Sc4FePd3Sb4 [P-43m, cubic] by r2SCAN+rVV10 => shear modulus μ 51 GPa, E 133 GPa